DFT results

bare Cu(111), H2O adsorbed on a full inhibitor layer of pyrrole (bound by pyrrole → C4H4N* + ½ H2; 4.0 per nm²), 1.48 nm² cell by r2SCAN+rVV10 (remark: includes a rearrangement of the surface) -> d_min(O_molecule–Cu_surface) 2.10 angstrom, d_min(H_molecule–N_surface) 1.66 angstrom, maximum relative elongation of the molecule's O–H bonds on adsorption 5 %, net Bader charge on the adsorbed molecule -0.01 e